r2SCAN meta-GGA run on Mg₄LaIr₂ in P4₂/mnm, no. 136 finished: mean atomic volume = 20.3 Å³/atom
MACE-MPA-0 (machine-learned potential) run on (010) HfNbN₂ surface in Pbcm, no. 57, 10.5 Å film finished: surface energy σ = 1.80 J m⁻²
r2SCAN meta-GGA run on HfTiPd4Al2 in P-6m2, (11-20) surface, 6.3 Å film finished: electronic density of states near the Fermi level (within about 0.2 eV) = 0.869 states/eV per atom
DFT-LDA run on Ti₂ZrMoSe₇Te in Pm, no. 6 (remark: doubtful: it includes the strain energy of another functional's geometry) finished: ΔH_f = -0.91 eV atom⁻¹
MACE-MPA-0 (machine-learned potential) run on LaPd₂Au in Pmma, no. 51 finished: ΔH_f = -0.76 eV atom⁻¹
HSE06 hybrid DFT run on (112̄0) Ga₃B₂P₃Sb₂ surface in R3m, no. 160, 5.6 Å film finished: calculated band gap E_g = 0.72 eV
BEEF-vdW run on NaCuBrI in P3m1, (11-20) surface, 4.3 Å film finished: calculated band gap E_g = 2.17 eV
HSE06 hybrid DFT run on ScNbB3 in Cmcm, (001) surface, 6.2 Å film finished: calculated band gap E_g = 0.00 eV
DFT (PBEsol) run on SrNi₂ZnF₈ in Cmmm, no. 65, H_F (next to 2 Ni and 1 Zn), 1 in 32 finished: cell spin magnetic moment = 16 μB, largest single-site spin moment (m_max) = 1.677 μB
GAM run on NaAg₃ZrS₄ in P4̄3m, no. 215 finished: ΔH_f = -0.61 eV atom⁻¹
TM run on LiNbO3-type ZnGeO₃, Sn_Ge, 1 in 8 (remark: doubtful: it includes the strain energy of another functional's geometry) finished: substitutional energy = 0.09 eV
DFT (PBEsol) run on Co₂Al₂Si in P3̄m1, no. 164, Pb_Al, 1 in 12 finished: substitutional energy = 1.99 eV
HSE06 hybrid DFT run on (110) Sc₂Hf₂N₃ surface in C2/m, no. 12, 9.1 Å film (remark: doubtful: it includes the strain energy of another functional's geometry) finished: surface energy σ = 2.47 J m⁻²
PET-MAD-S 1.6 (machine-learned potential) run on (001) Mg₂Ga₂Al₃ surface in C2/m, no. 12, 13.3 Å film finished: surface energy σ = 0.73 J m⁻²
DFT (PBEsol) run on Hf₃FeRh₂ in P4/mmm, no. 123, Au_Rh, 1 in 8 finished: electronic density of states near the Fermi level (within about 0.4 eV) = 0.764 states/eV per atom, electron spin polarization in an energy window around E_F = 11.78 %, cell spin magnetic moment = 2.451 μB, largest single-site spin moment (m_max) = 0.950 μB
BEEF-vdW run on Y₄Sn₃ in I4̄3d, no. 220, V_Y⁰, 28-atom cell finished: electronic density of states near the Fermi level (within about 0.4 eV) = 0.596 states/eV per atom